First-principles data

| Formula | Case | Theory | Remark | Result |
|---|---|---|---|---|
| initially bare 4H-SiC(11-20), after adsorbing 14.9 F per nm² | reaction HF(g) → F(surface) + 1/2 H2(g), 1.07 nm² cell | rev-vdW-DF2//r2SCAN+rVV10 | r2SCAN+rVV10 missed its lab check on metals; a rebuilt layer, which a real surface needn't reach | mean reaction energy (from zero up to this coverage) -1.49 eV |
| SiF3-NHSiH3 + H3PO4 reaction in water (Si–N bond breaking, silicon nitride cluster model) | extra explicit waters: 2, etchant: 1 M, mechanism: associative | ωB97M-V/C-PCM//B3LYP-D4 | this method missed its lab check; in ωB97M-V/SMD it lies below a neighboring minimum, so is no barrier from that side | Gibbs energy of the first transition state relative to the separated reactants (Si-O forms, 25 °C) 31.7 kJ/mol |
| Si2H6 adsorbed on Si-terminated NbSi2(10-12) precovered with 16.3 F per nm² | slab cell with a surface area of 1.53 nm² | rev-vdW-DF2 | this method missed its lab check on clean surfaces; the surface itself rearranges; it may split as it lands; an adsorbed state may be short-lived; the layer has a lower arrangement that the search missed; may include a further rebuilding of the surface; it binds differently on the clean surface | change in adsorption energy from the clean surface (positive if weaker) 0.66 eV |
| hydroxylated monoclinic HfO2(001) surface (7.6 bridging OH/nm²) | surface Hf atom (bonded to 6 O, and to O of the adsorbate; 1.1 Å below the adsorbate-free surface's top heavy atom) beside the adsorbed product of the step O-HfCl3* + H2O → O-HfCl2(OH)* + HCl (earlier: HfCl4 binds at O-H and loses Cl as HCl), adsorption density 0.95 nm⁻² | r2SCAN on r2SCAN+rVV10 geometries | the product may have lower forms | Bader charge of Hf (ground state) 2.68 e; Bader charge of Hf (with the core hole, counting its charge) 2.83 e |